First-principles data

Within transition-state theory on r²SCAN+rVV10 (no better than guessing on published processes), the initial uptake of MoOCl4 with no inhibitor on clean NiAl(110) vs. a-SiO$_{2}$ with 4.1 OH/nm² (precursor at 10 Pa) (remark: this method missed its lab check on sticking probabilities; first steps on ideal surfaces, not a film's selectivity; one patch of a glass that a learned potential made; the slab has a lower form; this approach missed its lab check on selectivity; uptake on NiAl(110) may be too high) is found to have a log10 of the uptake rate ratio, NiAl(110) versus SiO$_{2}$, 250 °C of 1.2, a log10 of the uptake rate ratio, NiAl(110) versus SiO$_{2}$, 400 °C of 1.8 and a log10 of the uptake rate ratio, NiAl(110) versus SiO$_{2}$, 550 °C of 2.3.